First-principles data

rev-vdW-DF2 run on hexagonal WMoTe4 (P-6m2, No. 187), neutral molybdenum-on-tellurium antisite (next to 3 Mo), 24-atom cell, from the pure elements finished: defect formation energy = 4.20 eV
WC run on Ta2Nb3N5 (Amm2), (010) surface, 7.4 Å film (remark: doubtful: it includes the strain energy of another functional's geometry) finished: surface energy = 3.51 J/m²
PBE run on trigonal Rb3AgCr2O8 (P-3m1, No. 164) finished: density = 3.919 g/cm³, mean distance to the nearest neighbour = 1.985 Å, lattice constant a = 6.070 Å, lattice constant c = 7.919 Å, mean distance from Rb to its nearest neighbour = 2.910 Å
PBE run on trigonal YLuO3 (P3m1, No. 156), zirconium-for-yttrium substitution, 1 in 6 (remark: doubtful) finished: net spin moment of the cell = 0.875 μB, largest spin moment on one atom = 0.355 μB
HSE06@PBE run on tetragonal SnS2 (I-42d, No. 122) finished: theoretical widest gap near the Fermi level = 2.852 eV, theoretical gap between filled and empty levels = 2.852 eV [expt.: SnS2 (P-3m1): band gap = 2.2 eV (n-type)]
PBE+rVV10L run on ReSTe (P63mc), sheet, 2 layers finished: density of states within about 0.2 eV of the Fermi level = 0.837 states/eV per atom
HSE06@PBE run on orthorhombic Al2GaP2As(010) (Imm2, No. 44), 5.9 Å film finished: ionization potential = 5.64 eV
PBE run on MgZn2HgSe4 (Pmm2) finished: elastic Debye temperature = 216.7 K
PBEsol run on Au6CdZrSeS5 (P1) finished: volume = 23.3 Å³ per atom
PBEsol run on cubic AlB3P4 (P-43m, No. 215) finished: shear modulus (Hill average) = 102.3 GPa, Young's modulus (Hill average) = 245.3 GPa, energy of mixing from BP and AlP in the F-43m structure = 258.2 meV/atom, Poisson's ratio (Hill average) = 0.199, Vickers hardness (empirical estimate) = 15.45 GPa, longitudinal speed of sound in a polycrystal = 9.892 km/s
RPBE run on orthorhombic VNbS4 (Cmmm, No. 65) (remark: doubtful: it includes the strain energy of another functional's geometry) finished: energy of formation = -0.65 eV per atom
MEAM (force field) run on PdNi3 (P21/m) finished: shear modulus (Hill average) = 73.66 GPa, Young's modulus (Hill average) = 195.4 GPa